First-principles data

With r²SCAN, we obtain for Zn at the Cu(111)/N-terminated wurtzite AlN(000$\bar{1}$) coincidence interface (substituting on the most compressed Cu site, one solute atom per 0.72 nm², matched at 13:9 surface cells, rotated by 13.9°, AlN strained by -2.2% and -2.2%) (remark: not checked against measurements; an idealized interface, with no sites tried inside the AlN; the cell's two interfaces act on each other across the thin layer) a segregation energy from a substitutional site in bulk Cu (negative if bound) of -0.06 eV.

Calculations on Hf at the Σ13 (320)[001] symmetric tilt grain boundary in fcc Cu (substituting on the most compressed Cu site, one solute atom per 0.69 nm²) with r²SCAN (remark: this method missed its lab check) yield a segregation energy from a substitutional site in bulk Cu (negative if bound) of 0.16 eV.